First-principles data

Task: estimate the PBE+D3(BJ) result for MoReP2Cl2 [Cm] ((100) biaxial strain, ε∥ = -4.5%, ε⊥ = 0).
Answer: mean density of states in a window of roughly ±0.2 eV centred on EF 0.462 states/eV per atom, strain energy Es 53.63 meV/atom and mean biaxial stress (tension positive) -11.86 GPa

Q: What does PBE+D3(BJ) give for Ca3Hg2 [P4/mbm] (+1.5% (110) biaxial strain)?
A: The mean density of states in a window of roughly ±0.2 eV centred on EF is 0.775 states/eV per atom.

Q: What does PBEsol give for Hf2Ta3C5 [R-3m] (+1% axial strain along [1-100] at fixed cross-section)?
A: The mean density of states in a window of roughly ±0.2 eV centred on EF is 0.257 states/eV per atom, the strain energy Es is 1.768 meV/atom and the uniaxial stress (+ tensile, − compressive) is 5.718 GPa.

Q: What does LDA give for SiC [Imm2] (remark: doubtful)?
A: The mean density of states in a window of roughly ±0.2 eV centred on EF is 0.235 states/eV per atom.

Q: What does PW91 give for Ga4As3Bi [Pmm2] (pressurized to 6 GPa)?
A: The mean density of states in a window of roughly ±0.2 eV centred on EF is 0.007 states/eV per atom.

Task: estimate the SCAN result for NbZrSnS6 [P3m1].
Answer: mean density of states in a window of roughly ±0.2 eV centred on EF 0.244 states/eV per atom

Task: estimate the PBEsol result for MgRh2Al [Fm-3m].
Answer: mean density of states in a window of roughly ±0.2 eV centred on EF 0.278 states/eV per atom and ⟨vF⟩ 8.332 10⁵ m/s

Task: estimate the LDA result for TiMoN2 [P-3m1] (remark: doubtful).
Answer: mean density of states in a window of roughly ±0.2 eV centred on EF 0.262 states/eV per atom

Task: estimate the r²SCAN result for ordered Hf0.25Ti0.75N [R-3m] (uniaxially strained by -1% along [0001]).
Answer: mean density of states in a window of roughly ±0.2 eV centred on EF 0.376 states/eV per atom, strain energy Es 1.353 meV/atom and uniaxial stress (+ tensile, − compressive) -4.114 GPa

Q: What does PBE give for Ti2Mo2CN [I-4m2] (pressurized to 6 GPa)?
A: The mean density of states in a window of roughly ±0.2 eV centred on EF is 0.826 states/eV per atom.

Q: What does PBEsol give for La2VAlO6 [P4/mmm]?
A: The mean density of states in a window of roughly ±0.2 eV centred on EF is 0.220 states/eV per atom, the spin polarisation of the electronic states near the Fermi level is 73.03 % and the max. atomic spin moment ms is 1.460 Bohr magnetons.

Q: What does PBEsol give for MnFe3 [P2/m] (+3.38% shear strain between [001] and [010])?
A: The mean density of states in a window of roughly ±0.2 eV centred on EF is 1.092 states/eV per atom, the ⟨vF⟩ is 2.637 10⁵ m/s, the spin polarisation of the electronic states near the Fermi level is 42.06 %, the max. atomic spin moment ms is 2.089 Bohr magnetons, the strain energy Es is 5.550 meV/atom and the σ_shear is 4.817 GPa.

Q: What does LDA give for CrMn5GaGe [Amm2] (remark: doubtful)?
A: The mean density of states in a window of roughly ±0.2 eV centred on EF is 1.223 states/eV per atom, the spin polarisation of the electronic states near the Fermi level is 34.55 % and the max. atomic spin moment ms is 1.227 Bohr magnetons.

Task: estimate the LAK result for PtNiSi2 [Pmn21].
Answer: mean density of states in a window of roughly ±0.2 eV centred on EF 0.263 states/eV per atom

Q: What does LAK give for MgCu2 [Fd-3m] (at 10 GPa)?
A: The mean density of states in a window of roughly ±0.2 eV centred on EF is 0.406 states/eV per atom.

Q: What does r2SCAN+D3(BJ) give for ordered Sn0.875Si0.125 [Cm] (+0.75% (001) biaxial strain)?
A: The mean density of states in a window of roughly ±0.2 eV centred on EF is 0.045 states/eV per atom.